(101)-oriented Cs<sub>2</sub>SCl<sub>4</sub>Br<sub>2</sub> surface (I4/mmm, tetragonal), 11.9 Å thin film by r2SCAN+D3(BJ)+SOC → electron affinity χ 4.12 eV
(11-20)-oriented GaZnAg<sub>2</sub>Sc<sub>4</sub> surface (R-3m, rhombohedral), 7.1 Å thin film by GGA-PBEsol → mean density of states in a window of roughly ±0.2 eV centred on E<sub>F</sub> 1.042 states/eV per atom